We ran r²SCAN+rVV10 on CuAl(11-2) [C2/m]/RbSmSe2(10-14) [R-3m] and found that its minimum distance across the interface d_min is 2.37 Å and its interfacial dipole is 1.19 eV.
When AgNbO3/SrxCa1−xHfO3 (x = 0.5), (001) orientation, at the in-plane lattice constant of CaZrO3 is calculated with a dielectric-dependent hybrid+SOC, the VBO (AgNbO3 − Sr0.5Ca0.5HfO3) is 1.268 eV, the calculated bandgap of AgNbO3 is 2.230 eV and the calculated bandgap of Sr0.5Ca0.5HfO3 is 6.475 eV.